Calculated properties

crystal; system; theory; remark; result
Si-terminated Mo₃Si(110) slab with one C atom substituted for Si in its uppermost atomic plane; -; rev-vdW-DF2; -; "C height above the topmost atoms of the clean surface -0.51 Å; off-centre displacement of the carbon atom 0.53 Å; d_min(C–Mo) 2.07 Å; Bader effective charge of C -1.21 e; maximum relaxation distance of any host atom 0.16 Å"
CH₃C(CH)O(ads) → CH₃CCH(ads) + O(ads) on CoAl(110) with mixed Al/Co termination; -; rev-vdW-DF2; this method missed its lab check; energy barrier for the surface reaction from the adsorbed initial state 0.29 eV
mono-F-terminated Si(111), one F per top-layer Si; "etch step F2(g) → F (on a further Si) + F (on its neighbour Si and a further Si), with the surface's Si-Si parted (the first reaction of F2 near the Si-Si back bond of (*Si)2SiF2; once the site has reacted with 1 F2), 1.15 nm² surface cell"; r2SCAN+rVV10; "not checked against measurements; an adsorbed atom starts beneath the surface"; "E_ads before reaction (negative = bound) -0.13 eV; energy of the product relative to the separated reactants -5.72 eV"
bilayer H-MoTe₂ at 0° twist with one layer sliding from the AbA BcB to the AbA CaC configuration; strain: +4% biaxial, stacking order: bottom → top, anions: uppercase; r2SCAN+rVV10; this method missed its lab check; FK-model width of a shear domain boundary 3.04 nm
the aqueous cleavage of the Si-N bond of Si(NHSiH3)(NH2)2-NH2 (a cluster model of silicon nitride) by acid hydrolysis with H3O⁺; 3 further explicit waters, etchant at 1 mol/L, associative path; ωB97M-V/SMD//B3LYP-D4; "this method missed its lab check; in ωB97M-V/SMD it lies below a neighboring minimum, so is no barrier from that side"; "ΔG of TS2 vs. separated reactants (H transfer, 25 °C) -13.2 kJ/mol; free energy at 25 °C of the third activated complex (2 hydrogen transfers) with the separated reactants taken as zero 1.3 kJ/mol"
pristine (100) surface of TiN; inhibitor layer of trimethoxy(phenyl)silane (bound by SiPh(OMe)3 → SiC8H11O2* + CH3O*), 1.78 nm² supercell; optB88-vdW//r2SCAN+rVV10; "r2SCAN+rVV10 missed its lab check on layers' densities and losses; the full layer's count is a toss-up"; "reaction energy per additional molecule on increasing the coverage from 0.6 to 1.1 nm⁻² -2.13 eV; reaction energy per additional molecule on increasing the coverage from 1.1 to 1.7 nm⁻² -1.75 eV"
the aqueous cleavage of the Si-O bond of SiF3-OSi(OH)2F (a cluster model of SiO2) by water (helped by H3PO4); 3 further explicit waters, etchant at 1 mol/L, associative path; ωB97M-V/SMD//B3LYP-D4; "this method missed its lab check; no saddle was found, so a constrained structure stands in for it"; ΔG_TS1 relative to the sum of the isolated reactants (Si–O bond making, T = 25 °C) 38.6 kJ/mol
gas-phase dissociation ZnEt2(NMe3) → ZnEt2 + NMe3; -; ωB97M-V//ωB97X-D3(BJ); not checked against measurements; bond dissociation energy at 0 K 0.45 eV
the gas-phase dissociative electron attachment e⁻ + RuH2(PF3)4 → RuH2(PF3)3 + PF3⁻; -; B2GP-PLYP-D3(BJ)//ωB97X-D3(BJ); not checked against measurements; thermochemical reaction threshold ΔE(0 K) 2.41 eV
non-crystalline Al₂O₃ with 7.2 surface OH groups per square nanometer; "reaction [C4H10O3P]* + Mo(CO)6 → [C4H10O3P]Mo(CO)5* + CO at a full inhibitor layer of butylphosphonic acid (bound by BuPO3H2 + OH* → PC4H10O3* + H2O; 5.4 per nm²), less one molecule per cell,, 1.11 nm² supercell"; optB88-vdW//r2SCAN+rVV10; "not checked against measurements; one patch of a glass that a learned potential made; the reference layer relaxed to a lower form; the slab has a lower form"; "reaction energy from the separated reactants to the adsorbed products 1.09 eV; overall reaction energy, separated reactants to separated products 1.11 eV"
H-adsorbed W(110) (θ = 3.5 H/nm², initially adsorbate-free surface); removal of one surface atom as W(g), 0.85 nm² surface cell; r2SCAN+rVV10; "not checked against measurements; an upper bound"; E_rem, lowest value among the sites found, any ligands sourced from the surface 10.31 eV
the gas-phase reaction Ir(MeCp)(cod) → IrH(cod) + cyclo[C(CH2)CHCHCHCH]; cod: 1,5-cyclooctadiene; rev-vdW-DF2//PBE0-D3(BJ); not checked against measurements; heat of reaction, ΔH, at 298 K 326.5 kJ/mol